Simulation summary

- Cd<sub>2</sub>Mg<sub>2</sub>STe<sub>3</sub> in Amm2: MGGAC reciprocal of the direction-averaged inverse hole effective mass 0.448 m0
- LaThN<sub>2</sub>I in P2<sub>1</sub>/m: r²SCAN+SOC (remark: doubtful) reciprocal of the direction-averaged inverse hole effective mass 1.647 m0
- NaAg<sub>2</sub>TlCl<sub>6</sub> in R3: DFT-PBEsol (remark: doubtful) reciprocal of the direction-averaged inverse hole effective mass 1.566 m0
- Ca4MgTe5 in Immm: DFT-r2SCAN reciprocal of the direction-averaged inverse hole effective mass 0.355 m0, largest normal-mode wavenumber at the simulation cell's Brillouin-zone center 214.3 1/cm
- HfTi2Pt4Sb4 in I-42m: DFT-r2SCAN (remark: doubtful) reciprocal of the direction-averaged inverse hole effective mass 1.005 m0
- NaK<sub>2</sub>TlBr<sub>4</sub> in Cmmm: DFT-r2SCAN reciprocal of the direction-averaged inverse hole effective mass 2.017 m0, largest normal-mode wavenumber at the simulation cell's Brillouin-zone center 150.4 1/cm, excess enthalpy over a mechanical mixture of Cmmm NaTl<sub>3</sub>Br<sub>4</sub> and Cmmm NaK<sub>3</sub>Br<sub>4</sub> -4.691 meV per atom
- HgZn<sub>2</sub>Te<sub>3</sub> in P3m1: DFT-PBEsol (remark: doubtful: the gap is so narrow that the bands may be inverted) reciprocal of the direction-averaged inverse hole effective mass 0.070 m0
- Ge<sub>2</sub>CdS<sub>2</sub>Te in P3m1: DFT-r2SCAN reciprocal of the direction-averaged inverse hole effective mass 0.347 m0, elastic stiffness coefficient c<sub>11</sub> 82.22 GPa, elastic stiffness coefficient c<sub>12</sub> 34.07 GPa, elastic stiffness coefficient c<sub>13</sub> 10.68 GPa, elastic stiffness coefficient c<sub>33</sub> 28.57 GPa